Relaxed structures from a DFT study of Ge on Si's site at the Si core of the basal 90° Shockley partial in SiC (P63mc)

They can include metastable forms and reference structures, such as a clean host or a free molecule. Learned potentials proposed many of the starting structures, and made any amorphous part.

The defect in the dipole's cell (C448GeSi447, charge -2), relaxed in r2SCAN:
896
Lattice="19.5304 -20.1947 -1.4829 17.7455 20.1947 1.5496 0 0 12.3107" pbc="T T T"
C 7.013 -2.981 -0.083
Si 5.336 -2.254 -0.098
C 19.111 -17.969 -0.008
Si 20.904 -17.345 -0.018
C 20.988 -15.45 0.001
C 15.695 -15.423 0.013
Si 17.464 -14.803 0.011
Si 22.778 -14.825 0.003
C 17.503 -12.907 0.024
C 22.817 -12.919 0.024
Si 15.737 -12.278 0.027
Si 21.043 -12.284 0.025
Si 26.39 -12.308 0.044
C 10.429 -10.418 0.029
C 15.737 -10.396 0.039
C 21.053 -10.39 0.039
C 26.4 -10.393 0.048
Si 13.962 -9.782 0.039
Si 19.273 -9.759 0.041
Si 24.621 -9.74 0.044
C 8.648 -7.954 0.006
Si 10.42 -7.361 0.039
C 31.819 -5.321 0.042
Si 6.936 -4.855 -0.031
Si 28.185 -4.552 0.046
C 33.748 -2.813 0.022
C 28.18 -2.585 0.036
Si 31.974 -2.146 0.023
C 13.941 -7.901 0.052
C 19.25 -7.863 0.054
C 24.617 -7.826 0.052
C 29.974 -7.821 0.053
Si 15.696 -7.26 0.058
Si 21.023 -7.227 0.055
Si 26.402 -7.164 0.054
C 10.412 -5.51 0.061
C 15.642 -5.376 0.077
C 20.966 -5.338 0.066
C 26.386 -5.249 0.058
Si 12.138 -4.821 0.081
Si 17.391 -4.727 0.075
Si 22.738 -4.686 0.065
C 12.082 -2.935 0.125
C 17.271 -2.835 0.091
C 22.612 -2.798 0.074
Si 15.479 -2.219 0.109
Si 20.789 -2.184 0.079
Si 26.214 -2.049 0.069
C 15.246 -0.334 0.134
C 20.551 -0.303 0.085
C 25.79 -0.218 0.108
Si 18.758 0.322 0.094
Si 24.025 0.36 0.087
Si 10.32 -2.409 0.153
Si 13.423 0.279 0.187
C 9.896 -0.575 0.45
C 8.309 -0.559 1.101
Si 7.891 -2.393 1.442
C 2.938 -0.318 1.428
Si 4.762 0.293 1.375
C 4.942 2.185 1.438
Si 6.779 2.769 1.441
Si 18.248 -17.334 1.535
C 23.66 -15.47 1.537
C 18.334 -15.44 1.547
Si 20.112 -14.812 1.544
Si 7.767 -7.355 1.539
C 7.78 -5.497 1.522
C 4.442 -2.877 1.454
Si 2.717 -2.214 1.462
C 34.897 -0.292 1.543
Si 36.691 0.332 1.533
Si 31.432 0.379 1.547
C 6.822 4.678 1.495
Si 10.43 10.446 1.543
C 15.802 12.309 1.536
C 21.101 12.282 1.536
Si 17.585 12.932 1.533
Si 22.872 12.884 1.536
Si 12.244 12.979 1.535
C 17.649 14.823 1.516
C 22.91 14.762 1.515
Si 14.102 15.488 1.519
Si 19.437 15.451 1.509
C 19.562 17.348 1.481
Si 17.816 17.996 1.49
Si 14.832 -14.781 1.554
C 14.859 -12.894 1.564
C 20.154 -12.912 1.561
C 25.49 -12.942 1.576
Si 13.091 -12.278 1.566
Si 18.384 -12.283 1.564
Si 23.714 -12.291 1.568
C 13.089 -10.407 1.575
C 18.389 -10.393 1.578
C 23.727 -10.386 1.58
Si 11.313 -9.812 1.571
Si 16.613 -9.766 1.58
Si 21.943 -9.751 1.58
Si 27.292 -9.738 1.59
C 11.302 -7.947 1.578
C 16.588 -7.875 1.594
C 21.928 -7.849 1.591
C 27.298 -7.814 1.592
Si 13.053 -7.301 1.593
Si 18.352 -7.242 1.596
Si 23.708 -7.202 1.593
Si 29.081 -7.158 1.591
C 13.018 -5.426 1.615
C 18.292 -5.355 1.61
C 23.664 -5.308 1.601
C 29.096 -5.23 1.586
Si 9.543 -4.92 1.601
Si 14.751 -4.753 1.62
Si 20.053 -4.711 1.608
Si 30.931 -4.655 1.58
Si 25.447 -4.632 1.6
C 14.648 -2.86 1.647
C 19.926 -2.82 1.618
C 31.016 -2.767 1.568
C 25.344 -2.743 1.609
Si 18.122 -2.2 1.629
Si 34.676 -2.184 1.557
Si 23.483 -2.147 1.613
Si 29.222 -2.034 1.573
C 17.904 -0.316 1.638
C 23.18 -0.278 1.624
C 29.692 -0.211 1.571
Si 21.401 0.336 1.622
C 10.508 2.086 1.645
C 15.931 2.202 1.633
C 21.239 2.23 1.608
C 31.596 2.275 1.555
C 26.431 2.382 1.598
Si 12.301 2.77 1.639
Si 17.697 2.837 1.617
Si 22.987 2.869 1.601
Si 33.361 2.878 1.553
Si 28.166 3.018 1.568
C 12.235 4.674 1.597
C 17.611 4.727 1.594
C 22.918 4.759 1.587
C 28.177 4.876 1.573
Si 8.627 5.291 1.559
Si 14.02 5.333 1.594
Si 19.379 5.363 1.588
Si 24.668 5.418 1.582
Si 29.948 5.445 1.568
C 8.637 7.222 1.553
C 13.991 7.241 1.573
C 19.338 7.258 1.572
C 24.642 7.296 1.574
C 29.956 7.32 1.575
Si 12.204 7.868 1.566
Si 17.559 7.879 1.57
Si 22.871 7.888 1.571
Si 28.179 7.913 1.575
C 12.207 9.78 1.551
C 17.551 9.77 1.555
C 22.856 9.764 1.559
Si 15.777 10.408 1.551
Si 21.09 10.394 1.553
Si 26.398 10.374 1.566
C 9.558 -3.089 1.664
Si 12.866 -2.261 1.673
Si 16.099 0.308 1.661
Si 26.637 0.511 1.683
C 12.572 -0.378 1.754
Si 10.703 0.185 1.887
Si 7.493 0.207 2.75
C 5.623 -0.36 2.884
Si 6.936 -4.855 3.046
C 7.014 -2.981 2.995
Si 5.336 -2.254 2.98
Si 2.078 0.321 2.978
Si 28.801 0.529 3.05
C 7.686 2.106 2.97
C 2.247 2.214 2.998
Si 4.058 2.827 2.986
Si 5.932 5.336 3.036
Si 22.072 15.42 3.045
C 16.905 17.362 3.034
C 19.112 -17.969 3.07
Si 20.904 -17.345 3.06
C 15.694 -15.424 3.09
C 20.988 -15.45 3.079
Si 17.463 -14.803 3.088
Si 22.778 -14.825 3.08
C 17.502 -12.907 3.101
C 22.817 -12.919 3.102
Si 15.736 -12.279 3.105
Si 21.043 -12.284 3.103
Si 26.39 -12.308 3.122
C 10.429 -10.418 3.107
C 15.737 -10.397 3.116
C 21.053 -10.39 3.116
C 26.4 -10.393 3.126
Si 13.962 -9.783 3.117
Si 19.273 -9.759 3.119
Si 24.621 -9.741 3.122
C 8.648 -7.955 3.084
C 13.941 -7.902 3.13
C 19.25 -7.863 3.132
C 24.617 -7.827 3.13
C 29.975 -7.821 3.131
Si 10.42 -7.361 3.116
Si 15.696 -7.26 3.136
Si 21.023 -7.227 3.133
Si 26.401 -7.165 3.131
C 10.412 -5.51 3.138
C 20.965 -5.338 3.144
C 26.385 -5.251 3.136
C 31.819 -5.319 3.121
Si 22.738 -4.686 3.143
Si 28.182 -4.555 3.126
C 33.75 -2.814 3.101
C 28.173 -2.593 3.117
Si 26.208 -2.054 3.15
Si 31.976 -2.143 3.101
C 32.274 -0.263 3.085
Si 34.05 0.346 3.085
C 34.216 2.24 3.09
C 23.856 2.257 3.142
C 29.01 2.399 3.097
Si 9.544 2.694 3.137
Si 20.353 2.849 3.146
Si 25.573 2.949 3.136
Si 30.763 2.933 3.096
C 9.528 4.628 3.116
C 14.932 4.711 3.137
C 20.271 4.738 3.129
C 25.544 4.824 3.123
C 30.816 4.816 3.104
Si 11.32 5.3 3.128
Si 16.709 5.353 3.13
Si 22.032 5.376 3.124
Si 27.3 5.459 3.113
C 11.311 7.222 3.107
C 16.67 7.252 3.112
C 21.994 7.266 3.111
C 27.293 7.326 3.114
Si 9.531 7.871 3.093
Si 14.885 7.874 3.109
Si 20.221 7.88 3.109
Si 25.519 7.904 3.112
C 9.538 9.792 3.082
C 14.883 9.772 3.093
C 20.207 9.766 3.095
C 25.51 9.77 3.105
Si 13.106 10.42 3.088
Si 18.439 10.403 3.091
Si 23.739 10.381 3.096
C 13.129 12.328 3.076
C 18.459 12.298 3.074
C 23.74 12.257 3.08
Si 14.921 12.946 3.073
Si 20.235 12.917 3.071
C 14.981 14.839 3.06
C 20.292 14.806 3.051
Si 16.781 15.466 3.053
C 15.642 -5.376 3.154
Si 12.138 -4.821 3.158
Si 17.391 -4.727 3.153
C 12.082 -2.935 3.203
C 17.271 -2.835 3.168
C 22.611 -2.798 3.151
Si 10.32 -2.409 3.231
Si 15.479 -2.219 3.186
Si 20.789 -2.183 3.156
C 15.246 -0.334 3.211
C 20.551 -0.303 3.162
C 25.776 -0.225 3.198
Si 18.758 0.322 3.171
Si 24.018 0.359 3.168
C 13.24 2.171 3.19
C 18.596 2.216 3.157
Si 15.016 2.819 3.169
Si 13.423 0.279 3.264
C 9.896 -0.575 3.527
C 8.309 -0.559 4.179
C 4.442 -2.877 4.531
Si 7.891 -2.393 4.52
Si 2.718 -2.214 4.54
C 2.938 -0.318 4.506
Si 4.762 0.293 4.452
C 4.942 2.185 4.515
Si 6.779 2.769 4.519
Si 18.247 -17.334 4.612
C 23.661 -15.47 4.615
C 18.333 -15.44 4.624
Si 14.831 -14.782 4.632
Si 20.112 -14.812 4.622
C 14.859 -12.895 4.642
C 20.154 -12.912 4.638
Si 13.09 -12.279 4.644
Si 18.384 -12.283 4.642
Si 23.714 -12.291 4.645
Si 11.313 -9.812 4.648
Si 7.768 -7.355 4.616
C 7.78 -5.497 4.6
C 31.01 -2.758 4.645
Si 34.677 -2.184 4.635
Si 29.212 -2.023 4.641
C 34.901 -0.292 4.623
C 29.661 -0.184 4.596
Si 36.693 0.332 4.613
Si 31.424 0.379 4.616
C 31.595 2.275 4.632
Si 33.36 2.878 4.631
Si 28.164 3.004 4.642
C 6.822 4.678 4.573
C 28.178 4.866 4.646
Si 8.627 5.291 4.637
Si 29.946 5.441 4.645
C 8.637 7.222 4.631
Si 12.204 7.868 4.644
Si 17.559 7.879 4.648
Si 22.87 7.888 4.649
C 12.207 9.78 4.629
C 17.551 9.77 4.633
C 22.856 9.764 4.637
Si 10.43 10.446 4.621
Si 15.777 10.408 4.629
Si 21.09 10.394 4.631
Si 26.398 10.374 4.644
C 15.802 12.309 4.614
C 21.101 12.282 4.614
Si 17.586 12.932 4.611
Si 22.873 12.884 4.614
Si 12.244 12.98 4.613
C 17.649 14.823 4.594
C 22.91 14.762 4.592
Si 14.103 15.488 4.597
Si 19.437 15.451 4.586
C 19.562 17.348 4.559
Si 17.816 17.996 4.568
C 18.018 19.891 4.551
C 25.49 -12.942 4.654
C 13.088 -10.408 4.653
C 18.389 -10.394 4.655
C 23.727 -10.387 4.657
Si 16.613 -9.766 4.658
Si 21.943 -9.751 4.658
Si 27.292 -9.738 4.667
C 11.302 -7.947 4.656
C 16.587 -7.875 4.672
C 21.928 -7.849 4.669
C 27.298 -7.814 4.669
Si 13.053 -7.301 4.67
Si 18.352 -7.242 4.673
Si 23.708 -7.202 4.67
Si 29.081 -7.158 4.669
C 13.018 -5.426 4.693
C 18.292 -5.355 4.688
C 23.663 -5.309 4.679
C 29.096 -5.23 4.664
Si 9.543 -4.92 4.679
Si 14.751 -4.753 4.698
Si 20.053 -4.711 4.686
Si 30.928 -4.65 4.658
Si 25.446 -4.634 4.678
C 9.558 -3.089 4.741
C 14.648 -2.86 4.724
C 19.926 -2.82 4.696
C 25.34 -2.746 4.687
Si 18.122 -2.2 4.706
Si 23.48 -2.147 4.691
C 17.904 -0.316 4.715
C 23.174 -0.278 4.703
Si 16.099 0.309 4.739
Si 21.397 0.336 4.7
C 10.508 2.086 4.722
C 15.931 2.202 4.711
C 21.237 2.23 4.686
C 26.426 2.382 4.675
Si 12.301 2.77 4.717
Si 17.697 2.837 4.694
Si 22.985 2.87 4.679
C 12.235 4.674 4.675
C 17.611 4.727 4.672
C 22.917 4.759 4.665
Si 14.02 5.333 4.671
Si 19.379 5.363 4.666
Si 24.667 5.419 4.66
C 13.991 7.241 4.651
C 19.338 7.258 4.65
C 24.641 7.296 4.652
C 29.955 7.318 4.653
Si 28.179 7.913 4.653
Si 12.866 -2.261 4.75
C 12.572 -0.378 4.831
Si 26.636 0.511 4.752
Si 10.704 0.185 4.965
Si 7.493 0.207 5.828
C 5.623 -0.36 5.961
C 7.686 2.106 6.048
C 19.112 -17.969 6.147
Si 20.904 -17.345 6.138
Si 6.936 -4.855 6.124
C 7.014 -2.981 6.073
Si 5.336 -2.254 6.058
Si 2.079 0.321 6.056
Si 28.797 0.53 6.117
C 2.247 2.214 6.076
Si 4.058 2.828 6.064
Si 5.932 5.336 6.114
Si 20.235 12.917 6.149
C 14.981 14.84 6.138
C 20.292 14.806 6.129
Si 22.072 15.42 6.123
Si 16.781 15.466 6.131
C 16.906 17.362 6.112
C 15.694 -15.424 6.168
C 20.988 -15.45 6.157
Si 17.463 -14.803 6.166
Si 22.778 -14.825 6.158
C 17.502 -12.908 6.179
C 22.817 -12.919 6.18
Si 15.736 -12.279 6.182
Si 21.043 -12.285 6.18
Si 26.39 -12.308 6.2
C 10.429 -10.418 6.184
C 15.737 -10.397 6.194
C 21.053 -10.39 6.194
C 26.4 -10.393 6.203
Si 13.962 -9.783 6.194
Si 19.273 -9.759 6.196
Si 24.621 -9.741 6.199
C 8.648 -7.955 6.161
C 13.941 -7.902 6.207
C 19.249 -7.863 6.21
C 24.617 -7.827 6.207
C 29.975 -7.821 6.209
Si 10.42 -7.361 6.194
Si 15.696 -7.26 6.213
Si 21.022 -7.227 6.21
Si 26.402 -7.165 6.209
C 10.412 -5.51 6.216
C 15.642 -5.376 6.232
C 20.965 -5.338 6.221
C 26.385 -5.251 6.213
C 31.818 -5.316 6.198
Si 12.138 -4.821 6.236
Si 17.391 -4.727 6.231
Si 22.737 -4.686 6.22
Si 28.182 -4.553 6.201
C 17.272 -2.835 6.246
C 22.61 -2.798 6.229
C 33.748 -2.812 6.177
C 28.171 -2.587 6.191
Si 20.788 -2.184 6.234
Si 26.206 -2.052 6.226
Si 31.973 -2.142 6.179
C 20.547 -0.303 6.239
C 32.264 -0.262 6.157
Si 18.756 0.322 6.249
Si 34.046 0.347 6.16
Si 24.015 0.36 6.243
C 18.595 2.216 6.235
C 34.215 2.24 6.167
C 23.854 2.258 6.219
C 29.008 2.397 6.174
Si 9.544 2.694 6.214
Si 15.016 2.819 6.247
Si 20.352 2.849 6.224
Si 25.57 2.95 6.212
Si 30.762 2.931 6.173
C 9.528 4.628 6.194
C 14.933 4.711 6.215
C 20.271 4.738 6.207
C 25.543 4.824 6.2
C 30.815 4.815 6.182
Si 11.32 5.3 6.205
Si 16.709 5.353 6.208
Si 22.031 5.377 6.202
Si 27.301 5.454 6.188
C 11.31 7.222 6.185
C 16.67 7.252 6.19
C 21.994 7.266 6.189
C 27.294 7.323 6.19
Si 9.531 7.871 6.17
Si 14.885 7.874 6.187
Si 20.221 7.881 6.187
Si 25.52 7.904 6.189
C 9.538 9.792 6.16
C 14.883 9.772 6.171
C 20.207 9.766 6.172
C 25.511 9.769 6.183
Si 13.105 10.42 6.166
Si 18.439 10.403 6.169
Si 23.739 10.381 6.174
C 13.129 12.329 6.154
C 18.459 12.298 6.152
C 23.74 12.257 6.157
Si 14.921 12.947 6.151
C 12.082 -2.935 6.28
Si 10.32 -2.409 6.308
Si 15.479 -2.219 6.264
C 15.246 -0.334 6.289
C 25.772 -0.225 6.267
Si 13.423 0.279 6.342
C 13.24 2.171 6.267
C 9.896 -0.575 6.605
C 8.309 -0.559 7.257
Si 4.762 0.293 7.53
C 4.442 -2.877 7.609
Si 7.891 -2.393 7.598
Si 2.718 -2.214 7.618
C 2.938 -0.318 7.584
C 4.942 2.185 7.593
Si 6.779 2.769 7.597
C 19.562 17.348 7.637
Si 17.817 17.996 7.645
C 18.02 19.891 7.63
Si 18.247 -17.334 7.69
C 23.66 -15.47 7.693
C 18.334 -15.44 7.701
Si 14.832 -14.782 7.709
Si 20.112 -14.812 7.699
C 14.859 -12.894 7.719
C 20.154 -12.912 7.716
C 25.49 -12.943 7.732
Si 13.09 -12.278 7.721
Si 18.384 -12.283 7.72
Si 23.714 -12.291 7.723
C 13.089 -10.407 7.73
C 18.389 -10.394 7.733
C 23.726 -10.387 7.735
Si 11.313 -9.812 7.726
Si 16.613 -9.766 7.735
Si 21.943 -9.751 7.735
Si 27.292 -9.738 7.745
C 11.302 -7.947 7.733
C 16.587 -7.875 7.749
C 21.927 -7.849 7.747
C 27.298 -7.814 7.747
Si 7.767 -7.355 7.694
Si 13.053 -7.301 7.748
Si 23.708 -7.203 7.748
Si 29.081 -7.158 7.746
C 7.78 -5.497 7.677
C 29.095 -5.23 7.74
Si 30.927 -4.65 7.735
C 31.009 -2.757 7.723
Si 34.677 -2.184 7.711
Si 29.211 -2.022 7.717
C 34.9 -0.292 7.697
C 29.659 -0.184 7.662
Si 36.692 0.332 7.689
Si 31.422 0.38 7.693
C 31.594 2.275 7.709
Si 33.36 2.878 7.708
Si 28.163 3.002 7.719
C 6.822 4.678 7.651
C 17.611 4.727 7.75
C 22.916 4.76 7.742
C 28.178 4.865 7.723
Si 8.627 5.291 7.715
Si 14.02 5.333 7.749
Si 19.379 5.363 7.743
Si 24.666 5.419 7.737
Si 29.946 5.441 7.723
C 8.637 7.222 7.709
C 13.991 7.241 7.728
C 19.338 7.258 7.728
C 24.641 7.297 7.729
C 29.955 7.317 7.731
Si 12.204 7.868 7.722
Si 17.559 7.879 7.726
Si 22.87 7.888 7.726
Si 28.179 7.913 7.729
C 12.207 9.78 7.706
C 17.551 9.77 7.71
C 22.856 9.764 7.714
Si 10.43 10.446 7.699
Si 15.777 10.408 7.707
Si 21.09 10.394 7.709
Si 26.398 10.374 7.722
C 15.802 12.309 7.692
C 21.101 12.282 7.691
Si 17.586 12.932 7.688
Si 22.873 12.884 7.692
Si 12.243 12.981 7.69
C 17.649 14.823 7.672
C 22.91 14.762 7.67
Si 14.102 15.489 7.675
Si 19.438 15.451 7.664
Si 18.352 -7.242 7.751
C 13.018 -5.426 7.771
C 18.292 -5.355 7.766
C 23.663 -5.309 7.756
Si 9.543 -4.92 7.756
Si 14.751 -4.753 7.775
Si 20.053 -4.711 7.764
Si 25.445 -4.634 7.755
C 9.558 -3.089 7.819
C 14.648 -2.86 7.802
C 19.926 -2.82 7.774
C 25.339 -2.747 7.763
Si 12.866 -2.261 7.828
Si 18.122 -2.2 7.784
Si 23.479 -2.147 7.767
C 17.904 -0.316 7.793
C 23.17 -0.279 7.777
Si 16.099 0.309 7.817
Si 21.395 0.336 7.776
Si 26.633 0.509 7.814
C 10.508 2.086 7.8
C 15.931 2.202 7.789
C 21.237 2.23 7.764
C 26.424 2.382 7.75
Si 12.301 2.77 7.795
Si 17.697 2.837 7.772
Si 22.984 2.87 7.756
C 12.235 4.674 7.753
C 12.573 -0.378 7.909
Si 10.704 0.185 8.043
Si 7.493 0.207 8.906
C 5.623 -0.36 9.039
Si 5.336 -2.254 9.135
Si 2.078 0.321 9.133
C 7.686 2.106 9.125
Si 4.058 2.827 9.141
C 19.111 -17.969 9.225
Si 20.904 -17.345 9.215
C 20.988 -15.45 9.234
C 15.695 -15.424 9.245
Si 17.463 -14.803 9.243
Si 22.778 -14.825 9.236
C 8.648 -7.954 9.239
Si 6.936 -4.855 9.202
C 7.014 -2.981 9.15
C 32.271 -0.262 9.23
Si 34.048 0.347 9.236
Si 28.792 0.527 9.189
C 2.247 2.214 9.153
C 34.215 2.24 9.244
Si 5.932 5.336 9.191
Si 9.531 7.871 9.248
C 9.538 9.792 9.237
C 14.883 9.772 9.248
Si 13.105 10.42 9.243
Si 18.439 10.403 9.246
C 13.129 12.329 9.231
C 18.459 12.298 9.23
C 23.74 12.257 9.235
Si 14.921 12.947 9.228
Si 20.235 12.917 9.227
C 14.981 14.84 9.215
C 20.292 14.806 9.207
Si 22.072 15.42 9.201
Si 16.781 15.466 9.208
C 16.906 17.362 9.189
C 17.502 -12.907 9.256
C 22.817 -12.919 9.257
Si 15.737 -12.278 9.26
Si 21.043 -12.285 9.258
Si 26.39 -12.308 9.277
C 10.429 -10.418 9.262
C 15.737 -10.396 9.271
C 21.053 -10.39 9.272
C 26.4 -10.393 9.281
Si 13.962 -9.782 9.272
Si 19.273 -9.759 9.274
Si 24.62 -9.741 9.277
C 13.941 -7.901 9.285
C 19.25 -7.863 9.287
C 24.616 -7.827 9.285
C 29.974 -7.821 9.286
Si 10.42 -7.361 9.272
Si 15.696 -7.26 9.291
Si 21.023 -7.227 9.288
Si 26.401 -7.165 9.287
C 10.412 -5.51 9.294
C 15.642 -5.376 9.31
C 20.965 -5.338 9.299
C 26.384 -5.251 9.291
C 31.819 -5.318 9.274
Si 12.138 -4.821 9.313
Si 17.391 -4.727 9.308
Si 22.737 -4.686 9.298
Si 28.181 -4.555 9.277
C 17.271 -2.835 9.324
C 22.611 -2.798 9.307
C 33.749 -2.813 9.254
C 28.171 -2.593 9.265
Si 15.479 -2.219 9.342
Si 20.789 -2.183 9.312
Si 26.206 -2.054 9.3
Si 31.975 -2.143 9.256
C 20.55 -0.302 9.318
C 25.763 -0.228 9.33
Si 18.757 0.322 9.328
Si 24.01 0.36 9.316
C 13.24 2.171 9.345
C 18.596 2.216 9.313
C 23.854 2.258 9.296
C 29.008 2.397 9.252
Si 9.544 2.694 9.292
Si 15.016 2.819 9.324
Si 20.353 2.849 9.302
Si 30.761 2.931 9.25
Si 25.571 2.951 9.287
C 9.528 4.628 9.271
C 14.933 4.711 9.293
C 20.271 4.738 9.285
C 25.543 4.825 9.277
C 30.815 4.815 9.26
Si 11.32 5.3 9.283
Si 16.709 5.353 9.286
Si 22.032 5.376 9.28
Si 27.3 5.458 9.263
C 11.31 7.222 9.262
C 16.67 7.252 9.267
C 21.994 7.266 9.267
C 27.293 7.325 9.266
Si 14.885 7.874 9.264
Si 20.221 7.88 9.264
Si 25.519 7.904 9.267
C 20.207 9.766 9.25
C 25.51 9.77 9.261
Si 23.739 10.381 9.252
C 12.082 -2.935 9.358
Si 10.32 -2.409 9.386
C 15.246 -0.334 9.367
Si 13.423 0.279 9.42
C 9.896 -0.575 9.683
C 8.309 -0.559 10.334
Si 4.762 0.293 10.608
C 4.442 -2.877 10.687
Si 7.891 -2.393 10.676
Si 2.717 -2.214 10.695
C 2.938 -0.318 10.661
C 29.685 -0.212 10.693
C 4.942 2.184 10.671
Si 6.779 2.769 10.674
C 6.822 4.678 10.728
C 17.649 14.823 10.749
C 22.91 14.762 10.748
Si 19.437 15.451 10.742
C 19.562 17.348 10.714
Si 17.816 17.996 10.723
C 18.018 19.891 10.707
Si 18.246 -17.334 10.767
C 23.66 -15.47 10.77
C 18.333 -15.44 10.779
Si 14.835 -14.777 10.787
Si 20.112 -14.812 10.777
C 14.861 -12.891 10.797
C 20.154 -12.912 10.794
C 25.49 -12.942 10.809
Si 13.091 -12.277 10.799
Si 18.384 -12.283 10.797
Si 23.714 -12.291 10.801
C 13.089 -10.407 10.808
C 18.389 -10.393 10.81
C 23.727 -10.387 10.813
Si 11.313 -9.812 10.804
Si 16.613 -9.766 10.813
Si 21.943 -9.751 10.813
Si 27.292 -9.738 10.823
C 11.302 -7.947 10.811
C 16.587 -7.875 10.827
C 21.928 -7.849 10.825
C 27.298 -7.814 10.825
Si 7.767 -7.355 10.772
Si 13.053 -7.301 10.826
Si 18.352 -7.242 10.829
Si 23.708 -7.202 10.825
Si 29.081 -7.157 10.824
C 7.78 -5.497 10.755
C 13.018 -5.426 10.848
C 18.292 -5.355 10.843
C 23.664 -5.308 10.834
C 29.096 -5.229 10.818
Si 9.543 -4.92 10.834
Si 20.053 -4.711 10.841
Si 30.93 -4.655 10.813
Si 25.447 -4.632 10.833
C 31.015 -2.766 10.799
C 25.343 -2.743 10.842
Si 34.676 -2.184 10.789
Si 23.482 -2.146 10.846
Si 29.22 -2.033 10.785
C 34.897 -0.292 10.776
Si 36.69 0.332 10.767
Si 31.425 0.379 10.764
C 21.238 2.23 10.842
C 31.595 2.275 10.786
C 26.428 2.383 10.825
Si 22.987 2.869 10.835
Si 33.36 2.878 10.785
Si 28.166 3.016 10.793
C 12.235 4.674 10.831
C 17.611 4.727 10.828
C 22.918 4.759 10.82
C 28.177 4.874 10.797
Si 8.627 5.291 10.792
Si 14.02 5.333 10.827
Si 19.379 5.363 10.821
Si 24.668 5.418 10.816
Si 29.947 5.444 10.8
C 8.637 7.222 10.786
C 13.991 7.241 10.806
C 19.338 7.258 10.806
C 24.642 7.296 10.807
C 29.955 7.319 10.808
Si 12.204 7.868 10.799
Si 17.559 7.879 10.804
Si 22.871 7.888 10.804
Si 28.179 7.913 10.807
C 12.207 9.78 10.784
C 17.551 9.77 10.788
C 22.856 9.764 10.792
Si 10.43 10.446 10.776
Si 15.777 10.408 10.784
Si 21.09 10.394 10.786
Si 26.398 10.374 10.799
C 15.802 12.309 10.769
C 21.101 12.282 10.769
Si 17.586 12.932 10.766
Si 22.873 12.884 10.769
Si 12.244 12.98 10.767
Si 14.102 15.488 10.752
Si 14.751 -4.753 10.853
C 9.558 -3.089 10.897
C 14.648 -2.86 10.88
C 19.926 -2.82 10.852
Si 12.866 -2.261 10.906
Si 18.122 -2.2 10.862
C 17.904 -0.316 10.871
C 23.177 -0.278 10.858
Si 16.099 0.308 10.895
Si 21.4 0.336 10.856
Si 26.618 0.511 10.862
C 10.508 2.086 10.878
C 15.931 2.202 10.866
Si 12.301 2.77 10.872
Si 17.697 2.837 10.85
C 12.572 -0.378 10.987
Si 10.704 0.185 11.12
Si 7.493 0.207 11.983
C 5.623 -0.36 12.117
Si 2.078 0.321 12.211
C 7.686 2.106 12.203
C 2.247 2.214 12.231
Si 4.058 2.827 12.219
C 32.259 -0.264 12.312
Si 34.043 0.346 12.315
Ge 28.761 0.512 12.282
C 34.214 2.239 12.322
C 29.013 2.457 12.331
Si 30.768 2.941 12.328
C 9.528 4.628 12.349
C 30.821 4.823 12.337
Si 5.932 5.336 12.269
Si 27.302 5.457 12.343
C 11.311 7.222 12.34
C 16.67 7.252 12.345
C 21.994 7.266 12.345
C 27.294 7.325 12.346
Si 9.531 7.871 12.326
Si 14.885 7.874 12.342
Si 20.221 7.88 12.342
Si 25.52 7.904 12.345
C 9.538 9.792 12.315
C 14.883 9.772 12.326
C 20.208 9.766 12.328
C 25.511 9.77 12.338
Si 13.106 10.42 12.321
Si 18.439 10.403 12.324
Si 23.739 10.381 12.329
C 13.129 12.328 12.308
C 18.459 12.298 12.307
C 23.74 12.257 12.313
Si 14.921 12.946 12.306
Si 20.235 12.917 12.304
C 14.981 14.84 12.292
C 20.292 14.806 12.284
Si 22.072 15.42 12.278
Si 16.781 15.466 12.286
C 16.905 17.362 12.267
C 13.24 2.171 12.423
C 18.596 2.216 12.39
C 23.858 2.257 12.375
Si 9.544 2.694 12.37
Si 15.016 2.819 12.402
Si 20.353 2.849 12.379
Si 25.575 2.946 12.367
C 14.933 4.711 12.37
C 20.272 4.738 12.362
C 25.546 4.822 12.355
Si 11.32 5.3 12.361
Si 16.709 5.353 12.363
Si 22.032 5.376 12.357
C 18.018 19.891 13.785
